Computed values

- orthorhombic Ca5Sr6Ba (Immm, #71): DFT (r2SCAN) density 2.32 g/cm³
- monoclinic BiGa2In8 (C2/m, #12): DFT (r2SCAN) density 7.40 g/cm³
- hexagonal AuUSi (P-6m2, #187): DFT (r2SCAN) density 12 g/cm³
- SrMnGe2S6 (C2/c): r2SCAN+rVV10 density 3.23 g/cm³